DFT results

When RuCo₂AlC (space group P4/mmm) is calculated with PBEsol, the electronic DOS in a window of about ±0.4 eV centered on the Fermi energy is 0.664 states/eV per atom, the spin polarization around the Fermi energy is -15.51 %, the G_Hill is 139.9 GPa, the Young's modulus (Voigt–Reuss–Hill average) is 355.4 GPa, the elastic stiffness c11 is 484.3 GPa and the elastic stiffness c12 is 135.9 GPa.